Ba2Ag15Sn2 (R-3m)
functional: r2SCAN
unscreened plasma energy of free electrons: 3.67 eV
least unscreened plasma energy over polarisations: 3.34 eV
lowest plasmon: 7.83 eV
plasmonic quality −ε1/ε2 at 633 nm: 1.2
sunlight absorbed by an opaque piece: 27 %
daylight through a 10 nm film: 35 %

Ag5F7 (P-1)
functional: r2SCAN
mean Bader basin volume (Ag): 16.8 Å³
mean Bader basin volume (F): 12.7 Å³

Ca2Ir2Al (C2/c)
functional: r2SCAN
permittivity at 633 nm (ε1): 2.4
permittivity at 633 nm (ε2): 16

LaYGaAl (Amm2)
functional: r2SCAN
mean Bader charge (La): 1.26 e
mean Bader charge (Y): 1.50 e
mean Bader charge (Ga): -1.98 e
mean Bader charge (Al): -0.78 e